Simulation summary

wurtzite MgO (space group No. 186) (+1.12% [1-100]/[11-20] shear strain) was studied in rigid-ion Morse (force field), where its elastic strain energy equals 0.130 meV atom⁻¹ and its shear stress equals 0.308 GPa. Within PBE+D3(BJ), 2H-SnS2 (biaxially strained by +0.8% in the (0001) plane) is found to have an elastic strain energy of 1.231 meV atom⁻¹ and an average in-plane normal stress (+ tensile, − compressive) of 1.137 GPa. Within SevenNet-0 (machine-learned potential), hexagonal MnSb (biaxially strained by +1% in the (0001) plane) is found to have an elastic strain energy of 1.245 meV atom⁻¹ and an average in-plane normal stress (+ tensile, − compressive) of 0.983 GPa. Within DFT-PBEsol, CuIn5Se8 (space group No. 111) (biaxially strained by -2% in the (001) plane) is found to have an elastic strain energy of 3.813 meV atom⁻¹ and an average in-plane normal stress (+ tensile, − compressive) of -1.047 GPa.